Within r2SCAN, an O atom (bonded to 2 In and 1 Zn; 3.23 Å from the defect) at an O vacancy holding one H (charge +1; as H on metal; the missing O was bonded to 2 Ga and 1 Zn; nearest metals Ga at 1.7 Å, Ga at 1.7 Å, Zn at 2.6 Å, Ga at 3.5 Å and Zn at 3.5 Å) in a-In–Ga–Zn–O with cation ratio In:Ga:Zn = 2:3:1 (remark: such values missed their lab check; a learned potential made the glass; includes a lasting rearrangement of the glass) is found to have a ¹⁷O quadrupolar coupling constant C_Q of 5.28 MHz and an electric-field-gradient (EFG) asymmetry η of 0.62.
Within r2SCAN with semicore states, an O atom (bonded to 1 In and 3 Zn at 1.98 to 2.28 Å) in amorphous In-Zn oxide (In:Zn = 1:5) (defect-free, quenched sample 6) (remark: such values missed their lab check; a learned potential made the glass; the sign means little, as η is near 1) is found to have a ¹⁷O quadrupolar coupling constant C_Q of 2.74 MHz.
Within r2SCAN, an O atom (bonded to 2 In and 1 Ga; 2.66 Å from the defect) at an O vacancy holding two H (charge +2; as one H on metal and a hydroxyl; the missing O was bonded to 2 In and 2 Zn; nearest metals Zn at 1.9 Å, In at 2.2 Å, In at 2.5 Å, Zn at 2.6 Å and Ga at 3.3 Å) in amorphous In-Ga-Zn oxide (In:Ga:Zn = 1:1:2) (remark: such values missed their lab check; a learned potential made the glass) is found to have a ¹⁷O quadrupolar coupling constant C_Q of 4.96 MHz and an electric-field-gradient (EFG) asymmetry η of 0.45.
Within HSE06 on r2SCAN geometries, an O atom (bonded to 2 Ga and 1 Zn; 3.55 Å from the defect) at interstitial H (charge -1; as a hydroxyl; nearest metals Ga at 2.4 Å, Ga at 2.6 Å, Zn at 2.7 Å, Ga at 2.8 Å and Ga at 2.8 Å) in a-GaZnO (Ga:Zn = 1:1) (remark: such values missed their lab check; a learned potential made the glass; metals trap two of the electrons) is found to have a ¹⁷O quadrupolar coupling constant C_Q of 6.04 MHz.
Within r2SCAN, an O atom (bonded to 3 In; 2.99 Å from the defect) at an O vacancy (charge 0; the missing O was bonded to 2 In and 1 Ga; nearest metals In at 1.6 Å, Ga at 1.6 Å, In at 2.3 Å, In at 3.2 Å and Ga at 3.5 Å) in a-InGaO (In:Ga = 3:1) (remark: such values missed their lab check; a learned potential made the glass) is found to have a ¹⁷O quadrupolar coupling constant C_Q of 5.07 MHz and an electric-field-gradient (EFG) asymmetry η of 0.06.
An O atom (bonded to 4 In; to 3 In and 1 Ga without the defect; 2.27 Å from the defect) at an O vacancy (charge +2; the missing O was bonded to 4 In; nearest metals In at 1.8 Å, In at 2.3 Å, In at 2.5 Å, In at 2.8 Å and Ga at 3.5 Å) in amorphous In-Ga oxide (In:Ga = 2:1) was studied in LAK on r2SCAN geometries (remark: such values missed their lab check; a learned potential made the glass; includes a lasting rearrangement of the glass), where its ¹⁷O quadrupolar coupling constant C_Q equals 4.86 MHz.
Within LAK on r2SCAN geometries, an O atom (bonded to 1 In, 2 Ga and 1 Zn at 1.88 to 2.23 Å) in a-In–Ga–Zn–O with cation ratio In:Ga:Zn = 1:3:6 (quenched structure 6, no defects) (remark: such values missed their lab check; a learned potential made the glass) is found to have a ¹⁷O quadrupolar coupling constant C_Q of -1.55 MHz.
Within LAK on r2SCAN geometries, an O atom (bonded to 1 In, 1 Ga and 2 Zn at 1.81 to 2.24 Å) in a-In–Ga–Zn–O with cation ratio In:Ga:Zn = 1:2:1 (quenched structure 5, no defects) (remark: such values missed their lab check; a learned potential made the glass) is found to have a ¹⁷O quadrupolar coupling constant C_Q of 1.85 MHz.
Within HSE06 on r2SCAN geometries, an O atom (bonded to 1 In and 3 Zn; 2.96 Å from the defect) at an O vacancy holding one H (charge +1; as H on metal; the missing O was bonded to 1 In and 2 Zn; nearest metals Zn at 1.9 Å, Zn at 2.0 Å, In at 2.3 Å, Zn at 2.8 Å and Zn at 3.1 Å) in a-In–Ga–Zn–O with cation ratio In:Ga:Zn = 5:1:6 (remark: such values missed their lab check; a learned potential made the glass; includes a lasting rearrangement of the glass) is found to have a ¹⁷O quadrupolar coupling constant C_Q of -1.97 MHz.
An O atom (bonded to 3 Ga; 2.75 Å from the defect) at an O vacancy with one H 2.2 Å away (charge -1; as H on metal; the missing O was bonded to 2 Ga and 1 Zn; the metals nearest to the vacant site are Ga at 1.6 Å, Ga at 1.7 Å, Zn at 2.4 Å, Ga at 3.0 Å and Ga at 3.1 Å) in a-GaZnO (Ga:Zn = 5:1) was studied in LAK on r2SCAN geometries (remark: such values missed their lab check; a learned potential made the glass; metals trap two of the electrons), where its ¹⁷O quadrupolar coupling constant C_Q equals 5.61 MHz.
Within r2SCAN, an O atom (bonded to 4 In; 3.53 Å from the defect) at interstitial H (charge +1; as a hydroxyl; nearest metals In at 2.8 Å, Zn at 2.8 Å, In at 2.9 Å, Ga at 3.4 Å and In at 3.7 Å) in a-In–Ga–Zn–O with cation ratio In:Ga:Zn = 10:1:1 (remark: such values missed their lab check; a learned potential made the glass; includes a lasting rearrangement of the glass) is found to have a ¹⁷O quadrupolar coupling constant C_Q of 2.52 MHz and an electric-field-gradient (EFG) asymmetry η of 0.16.
Within LAK on r2SCAN geometries, an O atom (bonded to 2 Ga and 2 Zn; to 2 Ga and 1 Zn without the defect; 3.93 Å from the defect) at interstitial H (charge -1; as a hydroxyl; nearest metals Ga at 2.4 Å, Zn at 2.5 Å, Zn at 2.5 Å, Zn at 2.7 Å and Zn at 2.7 Å) in amorphous Ga-Zn oxide (Ga:Zn = 1:2) (remark: such values missed their lab check; a learned potential made the glass; metals trap two of the electrons, and in HSE06 such forms are almost never as stable as charge +1; includes a lasting rearrangement of the glass) is found to have a ¹⁷O quadrupolar coupling constant C_Q of 2.89 MHz.
Within LAK on r2SCAN geometries, an O atom (bonded to 1 In and 2 Ga at 1.87 to 2.16 Å) in amorphous In-Ga-Zn oxide (In:Ga:Zn = 3:2:1) (defect-free, quenched sample 3) (remark: such values missed their lab check; a learned potential made the glass) is found to have a ¹⁷O quadrupolar coupling constant C_Q of 5.05 MHz.
Within HSE06 on r2SCAN geometries, an O atom (bonded to 1 In, 1 Ga and 2 Zn; 3.20 Å from the defect) at an O vacancy (charge +2; the missing O was bonded to 2 In, 1 Ga and 1 Zn; nearest metals In at 2.0 Å, Ga at 2.1 Å, In at 2.6 Å, Zn at 2.8 Å and Zn at 3.2 Å) in a-In–Ga–Zn–O with cation ratio In:Ga:Zn = 3:1:2 (remark: such values missed their lab check; a learned potential made the glass; includes a lasting rearrangement of the glass; the sign means little, as η is near 1) is found to have a ¹⁷O quadrupolar coupling constant C_Q of -1.83 MHz.
Within LAK on r2SCAN geometries, an O atom (bonded to 1 In, 1 Ga and 2 Zn; 3.07 Å from the defect) at an O vacancy holding one H (charge -1; as H on metal; the missing O was bonded to 3 In; nearest metals In at 1.7 Å, In at 1.7 Å, In at 2.2 Å, Zn at 3.1 Å and Zn at 3.3 Å) in low-density amorphous structure of InGaZnO₄ at 4.75 grams per cubic centimetre (remark: such values missed their lab check; a learned potential made the glass; it may ionize in a larger cell; metals trap two of the electrons, and in HSE06 such forms are almost never as stable as charge +1; the sign means little, as η is near 1) is found to have a ¹⁷O quadrupolar coupling constant C_Q of 3.22 MHz.
An O atom (bonded to 1 Ga and 2 Zn at 1.80 to 1.98 Å) in a-In–Ga–Zn–O with cation ratio In:Ga:Zn = 1:3:2 (quenched structure 8, no defects) was studied in LAK on r2SCAN geometries (remark: such values missed their lab check; a learned potential made the glass), where its ¹⁷O quadrupolar coupling constant C_Q equals 4.16 MHz.
An O atom (bonded to 2 Ga and 1 Zn; 3.22 Å from the defect) at interstitial H (charge +1; as a hydroxyl; nearest metals Ga at 2.3 Å, Zn at 2.5 Å, Zn at 2.5 Å, Ga at 2.9 Å and Ga at 3.1 Å) in a-GaZnO (Ga:Zn = 2:1) was studied in r2SCAN (remark: such values missed their lab check; a learned potential made the glass), where its ¹⁷O quadrupolar coupling constant C_Q equals 5.67 MHz and its electric-field-gradient (EFG) asymmetry η equals 0.70.
Within LAK on r2SCAN geometries, an O atom (bonded to 1 In, 1 Ga and 2 Zn; 2.95 Å from the defect) at an O vacancy holding one H (charge +1; as H on metal; the missing O was bonded to 1 In, 1 Ga and 2 Zn; nearest metals Ga at 1.8 Å, Zn at 2.0 Å, In at 2.5 Å, Zn at 2.6 Å and Ga at 3.2 Å) in amorphous In-Ga-Zn oxide (In:Ga:Zn = 1:1:4) (remark: such values missed their lab check; a learned potential made the glass) is found to have a ¹⁷O quadrupolar coupling constant C_Q of -2.48 MHz.
An O atom (bonded to 1 In and 3 Zn at 1.92 to 2.14 Å) in amorphous In-Zn oxide (In:Zn = 2:1) (defect-free, quenched sample 6) was studied in LAK on r2SCAN geometries (remark: such values missed their lab check; a learned potential made the glass), where its ¹⁷O quadrupolar coupling constant C_Q equals 3.88 MHz.
An O atom (bonded to 3 In and 1 Zn; 2.78 Å from the defect) at an O vacancy (charge +2; the missing O was bonded to 5 Zn; nearest metals Zn at 2.0 Å, Zn at 2.1 Å, Zn at 2.1 Å, Zn at 2.5 Å and Zn at 2.5 Å) in a-InZnO (In:Zn = 1:2) was studied in LAK on r2SCAN geometries (remark: such values missed their lab check; a learned potential made the glass; includes a lasting rearrangement of the glass; the sign means little, as η is near 1), where its ¹⁷O quadrupolar coupling constant C_Q equals 2.23 MHz.
An O atom (bonded to 1 In, 1 Ga and 1 Zn at 1.86 to 2.14 Å) in a-In–Ga–Zn–O with cation ratio In:Ga:Zn = 2:1:2 (quenched structure 5, no defects) was studied in LAK on r2SCAN geometries (remark: such values missed their lab check; a learned potential made the glass), where its ¹⁷O quadrupolar coupling constant C_Q equals 4.91 MHz.
Within r2SCAN with semicore states, an O atom (bonded to 3 Ga at 1.87 to 2.07 Å) in a-InGaO (In:Ga = 1:2) (quenched structure 4, no defects) (remark: such values missed their lab check; a learned potential made the glass) is found to have a ¹⁷O quadrupolar coupling constant C_Q of 3.60 MHz.
An O atom (bonded to 1 In and 3 Zn; 2.90 Å from the defect) at interstitial H (charge +1; as a hydroxyl; nearest metals Zn at 2.4 Å, Zn at 2.5 Å, Zn at 2.7 Å, In at 2.8 Å and Zn at 3.0 Å) in a-InZnO (In:Zn = 1:3) was studied in LAK on r2SCAN geometries (remark: such values missed their lab check; a learned potential made the glass), where its ¹⁷O quadrupolar coupling constant C_Q equals 1.90 MHz.
An O atom (bonded to 1 In and 2 Zn; to 1 In and 3 Zn without the defect; 3.48 Å from the defect) at an O vacancy (charge +2; the missing O was bonded to 1 In, 1 Ga and 2 Zn; nearest metals Zn at 2.1 Å, Zn at 2.3 Å, In at 2.4 Å, Ga at 2.4 Å and Zn at 3.3 Å) in a-In–Ga–Zn–O with cation ratio In:Ga:Zn = 2:1:3 was studied in r2SCAN (remark: such values missed their lab check; a learned potential made the glass), where its ¹⁷O quadrupolar coupling constant C_Q equals 2.72 MHz and its electric-field-gradient (EFG) asymmetry η equals 0.89.
An O atom (bonded to 3 In at 2.12 to 2.16 Å) in In₂O₃ with an amorphous structure (quenched structure 7, no defects) was studied in r2SCAN with semicore states (remark: such values missed their lab check; a learned potential made the glass), where its ¹⁷O quadrupolar coupling constant C_Q equals 3.81 MHz.
An O atom (bonded to 3 In and 1 Zn; 3.99 Å from the defect) at interstitial H (charge -1; as a hydroxyl; nearest metals Zn at 2.6 Å, Zn at 2.6 Å, In at 2.7 Å, In at 2.7 Å and Zn at 3.0 Å) in a-InZnO (In:Zn = 1:1) was studied in HSE06 on r2SCAN geometries (remark: such values missed their lab check; a learned potential made the glass; it may ionize in a larger cell; metals trap two of the electrons, and in HSE06 such forms are almost never as stable as charge +1; includes a lasting rearrangement of the glass; the sign means little, as η is near 1), where its ¹⁷O quadrupolar coupling constant C_Q equals 3.33 MHz.
Within r2SCAN with semicore states, an O atom (bonded to 3 Ga and 1 Zn at 1.91 to 2.17 Å) in a-In–Ga–Zn–O with cation ratio In:Ga:Zn = 1:4:1 (quenched structure 7, no defects) (remark: such values missed their lab check; a learned potential made the glass) is found to have a ¹⁷O quadrupolar coupling constant C_Q of -1.50 MHz.
An O atom (bonded to 3 Ga; 3.11 Å from the defect) at an O vacancy (charge +2; the missing O was bonded to 4 Ga; nearest metals Ga at 2.0 Å, Ga at 2.1 Å, Ga at 2.5 Å, Ga at 2.7 Å and Ga at 3.1 Å) in Ga₂O₃ with an amorphous structure was studied in LAK on r2SCAN geometries (remark: such values missed their lab check; a learned potential made the glass), where its ¹⁷O quadrupolar coupling constant C_Q equals 4.86 MHz.
Within r2SCAN, an O atom (bonded to 3 Ga; 2.39 Å from the defect) at interstitial H (charge -1; as H on metal; nearest metals Ga at 1.6 Å, Ga at 1.9 Å, Ga at 2.6 Å, Ga at 2.9 Å and Ga at 3.0 Å) in a-InGaO (In:Ga = 1:5) (remark: such values missed their lab check; a learned potential made the glass; usually not the lowest form at this charge) is found to have a ¹⁷O quadrupolar coupling constant C_Q of 4.81 MHz and an electric-field-gradient (EFG) asymmetry η of 0.70.
An O atom (bonded to 1 Ga and 2 Zn; 2.79 Å from the defect) at an O vacancy holding one H (charge -1; as H on metal; the missing O was bonded to 4 Zn; nearest metals Zn at 1.6 Å, Zn at 1.8 Å, Zn at 1.8 Å, Zn at 2.5 Å and Zn at 3.4 Å) in a-GaZnO (Ga:Zn = 1:5) was studied in HSE06 on r2SCAN geometries (remark: such values missed their lab check; a learned potential made the glass; metals trap two of the electrons, and in HSE06 such forms are almost never as stable as charge +1), where its ¹⁷O quadrupolar coupling constant C_Q equals 4.98 MHz.